First-principles data

compound  case  method  remark  d(vac–Ga) for the 2 Ga atoms closest to the vacancy [Å]  d(vac–Ga) for the 3rd–4th nearest Ga atoms [Å]
alpha-Ga2O3  oxygen vacancies, in the q = +2 charge state  HSE  a lower structure may have been missed; this charge state may not be the stable one  2.23  2.25